First-principles data

Q: What does AM05 give for orthorhombic indium gallium nitride (InGa₂N₃) (space group Imm2, #44)?
A: The mean atomic volume is 12.8 Å³ per atom.

Task: estimate the r²SCAN+rVV10 result for trigonal Mo₄HfSe₉Te (space group P3m1, #156).
Answer: mean atomic volume 21.7 Å³ per atom